DFT results

Q: What does PBE+D3(BJ) give for a Se dopant on a S site (next to 3 Nb) in niobium tungsten sulfide (NbWS4) (No. 187) (1 in 16)?
A: The N(E) within ~0.4 eV of EF is 0.360 states/eV per atom.

Task: estimate the RPBE result for HfZr2Ti2N5 (Immm).
Answer: N(E) within ~0.4 eV of EF 0.426 states/eV per atom and alloy formation enthalpy from the Immm parent compounds HfZr4N5 and HfTi4N5 30.07 meV per atom

Q: What does PBEsol give for the Co-Pt-Cu-Al compound Co2PtCu2Al5 (No. 99)?
A: The N(E) within ~0.4 eV of EF is 0.395 states/eV per atom, the near-EF spin polarization is 2.05 % and the maximum site-projected spin moment is 0.408 μB.

Task: estimate the optB86b-vdW result for a Cd dopant on an In site in alpha′-Ag3In (No. 221) (1 in 8).
Answer: N(E) within ~0.4 eV of EF 0.301 states/eV per atom

Q: What does r2SCAN give for a Br dopant on a S site (4-fold site) in Chevrel-phase LaMo6S8 (1 in 16) (remark: doubtful)?
A: The N(E) within ~0.4 eV of EF is 0.180 states/eV per atom.

Task: estimate the PBE+SOC result for the W-Ta compound W7Ta (No. 115).
Answer: N(E) within ~0.4 eV of EF 0.446 states/eV per atom

Q: What does GFN1-xTB (tight binding) give for Ge7C (P-3m1)?
A: The N(E) within ~0.4 eV of EF is 0.155 states/eV per atom, the c11 is 94.36 GPa, the c12 is 113.6 GPa, the c13 is 54.97 GPa, the c33 is 158.1 GPa and the c44 is 25.17 GPa.

Q: What does PBEsol give for magnesium tin nitride (MgSnN2) (No. 187) (remark: doubtful)?
A: The N(E) within ~0.4 eV of EF is 0.049 states/eV per atom.

Q: What does r2SCAN give for Ni6AsP2 (P-6)?
A: The N(E) within ~0.4 eV of EF is 0.521 states/eV per atom.

Q: What does PBE give for Hf2Ta3C5 (C2/m)?
A: The N(E) within ~0.4 eV of EF is 0.277 states/eV per atom.

Task: estimate the TPSS result for ordered Mg0.5Cd0.5Te (No. 123).
Answer: N(E) within ~0.4 eV of EF 0.173 states/eV per atom

Q: What does SCAN give for a Ge dopant on a Ga site in Zr-Ga compound Zr2Ga (No. 140) (25% Ge)?
A: The N(E) within ~0.4 eV of EF is 0.834 states/eV per atom.

Q: What does PBEsol give for ordered PtGe0.5Si0.5 (No. 6)?
A: The N(E) within ~0.4 eV of EF is 0.273 states/eV per atom.

Q: What does PBE give for C15 HfZn2 (Fd-3m) (remark: doubtful: the average over energy may be far from the value at the Fermi level itself, and can even change the other way)?
A: The N(E) within ~0.4 eV of EF is 0.906 states/eV per atom.

Q: What does vdW-DF-cx give for HfTi2N3 (P-3m1)?
A: The N(E) within ~0.4 eV of EF is 0.365 states/eV per atom.

Q: What does PBEsol give for a Nb dopant on a Ti site (14-fold site) in ordered TiGe0.5Si1.5 (No. 13) (8.33% Nb)?
A: The N(E) within ~0.4 eV of EF is 0.336 states/eV per atom.

Q: What does SCAN give for a Sn dopant on a Sb site in marcasite-type CrSb2 (1 in 16) (remark: not the ground state)?
A: The N(E) within ~0.4 eV of EF is 0.275 states/eV per atom, the near-EF spin polarization is -3.51 %, the total spin moment per cell is 25.34 μB and the maximum site-projected spin moment is 3.372 μB.

Task: estimate the PBEsol result for C1 Co2 Se1 W2 (No. 31).
Answer: N(E) within ~0.4 eV of EF 0.687 states/eV per atom

Task: estimate the WC result for the Au-Cd compound AuCd (No. 166).
Answer: N(E) within ~0.4 eV of EF 0.278 states/eV per atom

Q: What does RPBE+U give for a neutral missing O atom in rutile VO2 (24-atom cell)?
A: The N(E) within ~0.4 eV of EF is 0.126 states/eV per atom, the near-EF spin polarization is 98.36 %, the total spin moment per cell is 10 μB and the maximum site-projected spin moment is 1.465 μB.

Task: estimate the PBEsol result for zirconium tantalum carbide (ZrTaC2) (No. 123).
Answer: N(E) within ~0.4 eV of EF 0.262 states/eV per atom

Q: What does r2SCAN give for a Sn dopant on a Hf site (site 2 of 2) in hafnium zirconium titanium nitride (Hf2Zr2TiN5) (No. 160) (1 in 8)?
A: The N(E) within ~0.4 eV of EF is 0.331 states/eV per atom.

Task: estimate the PBE result for Pd2Si (P-62m).
Answer: N(E) within ~0.4 eV of EF 0.224 states/eV per atom

Task: estimate the SCAN result for N5 Ta1 Ti2 V1 Zr1 (No. 44).
Answer: N(E) within ~0.4 eV of EF 0.430 states/eV per atom, near-EF spin polarization 7.43 % and maximum site-projected spin moment 1.897 μB

Task: estimate the rVV10 result for a Sb dopant on a Nb site in niobium tungsten selenide (NbWSe4) (No. 187) (1 in 4).
Answer: N(E) within ~0.4 eV of EF 0.291 states/eV per atom

Q: What does PBE give for a neutral Si vacancy (site 2 of 2) in PtPdSi2 (Pmn21) (under +1.6% of biaxial strain in the (001) plane (on the ordered crystal's own axes), 32-atom cell)?
A: The N(E) within ~0.4 eV of EF is 0.240 states/eV per atom.

Task: estimate the PBE+rVV10L result for barium platinum phosphide (BaPtP) (No. 198).
Answer: N(E) within ~0.4 eV of EF 0.391 states/eV per atom

Q: What does PBE give for neutral P on the Au site in strontium silver gold phosphide (Sr2AgAuP2) (No. 187) (24-atom cell)?
A: The N(E) within ~0.4 eV of EF is 0.167 states/eV per atom.

Task: estimate the PBEsol result for the Co-Ir compound Co3Ir (No. 221).
Answer: N(E) within ~0.4 eV of EF 1.525 states/eV per atom, near-EF spin polarization -6.96 % and maximum site-projected spin moment 1.087 μB

Task: estimate the LDA (VWN) result for CsCl-type RuAl.
Answer: N(E) within ~0.4 eV of EF 0.727 states/eV per atom

Task: estimate the PBE result for a Se dopant on a P site in Hg2 I1 P1 (No. 160) (25% Se) (remark: doubtful).
Answer: N(E) within ~0.4 eV of EF 0.204 states/eV per atom

Q: What does LDA give for C1 Si5 (No. 187)?
A: The N(E) within ~0.4 eV of EF is 0.142 states/eV per atom.